Simulation summary

O at the Σ3 (111)[1-10] symmetric tilt grain boundary in fcc Rh, one solute atom per 0.75 nm² by GGA-PBEsol (remark: the same calculation in r2SCAN missed its lab check) => segregation energy from an interstitial site in bulk Rh (negative if bound) (most stable site) -0.04 eV
B at the coincidence interface of Rh(111) with N-terminated WC-type TaN(0001), one solute atom per 1.00 nm², matched at 16:13 surface cells, rotated by 13.9°, TaN strained by 1.5% and 1.5% by GGA-PBEsol (remark: not checked against measurements; an idealized interface, with no sites tried inside the TaN) => segregation energy from an interstitial site in bulk Rh (negative if bound) (most stable site) -0.28 eV
O-segregated Rh(111)/TiN(001) coincidence interface, areal solute density 1/1.00 nm⁻², commensurate 16:11 surface cells, θ = 4.3°, ε(TiN) = 2.4%, -0.8% by r²SCAN (remark: not checked against measurements; an idealized interface, with no sites tried inside the TiN) => segregation energy from an interstitial site in bulk Rh (negative if bound) (most stable site) -2.04 eV